Computed values

Within r2SCAN, an O atom (bonded to 1 In and 3 Zn; 3.35 Å from the defect) at an O vacancy (charge +2; the missing O was bonded to 1 In, 1 Ga and 2 Zn; nearest metals Zn at 1.7 Å, Zn at 2.1 Å, Ga at 2.3 Å, In at 2.7 Å and Zn at 3.1 Å) in amorphous 1:1:4 indium-gallium-zinc oxide (remark: such values missed their lab check; a learned potential made the glass) is found to have a NQCC C_Q for ¹⁷O of -2.21 MHz and an electric field gradient asymmetry parameter of 0.73.
a single Pt adatom at a B step (with a triangular microfacet) of Cu(111) was studied in transition-state theory on RPBE with r2SCAN+rVV10's prefactor (remark: the same calculation in r2SCAN+rVV10 missed its lab check on barriers; the adatom is metastable, as it's lower once it enters or rearranges the surface; the prefactor is assumed, and may be tenfold off; only a scale, as the barrier is under 3 kT), where its interlayer mass-transport rate per path, exchange mechanism, downward, at 25 °C equals 3.8e+11 s⁻¹, its interlayer mass-transport rate per path, exchange mechanism, downward, at 100 °C equals 4.8e+11 s⁻¹, its interlayer mass-transport rate per path, exchange mechanism, downward, at 250 °C equals 6.3e+11 s⁻¹ and its interlayer mass-transport rate per path, exchange mechanism, downward, at 400 °C equals 7.4e+11 s⁻¹.
Within scalar-relativistic Hartree-Fock, an isolated Ti⁰–Y⁰ atom pair (lowest-energy electronic solution found, head-on encounter, energy as E_CM) (remark: not checked against measurements) is found to have a distance of closest approach r_0 at E = 3000 eV of 0.3917 Å.
The initial uptake of Mo(CO)6 with no inhibitor on bare Mo(110) versus amorphous Si3N4 with 4.3 NH2 and 4.3 NH per nm² (at 10 Pa precursor) was studied in transition-state theory on rev-vdW-DF2//r2SCAN+rVV10 (no better than guessing on published processes) (remark: this method missed its lab check on sticking probabilities; first steps on ideal surfaces, not a film's selectivity; one patch of a glass that a learned potential made; the slab has a lower form; this approach missed its lab check on selectivity; uptake on Mo(110) may be too high), where its base-10 logarithm of the uptake rate on Mo(110) relative to Si3N4 at 150 °C equals 13.2, its base-10 logarithm of the uptake rate on Mo(110) relative to Si3N4 at 250 °C equals 11.5 and its base-10 logarithm of the uptake rate on Mo(110) relative to Si3N4 at 350 °C equals 10.3.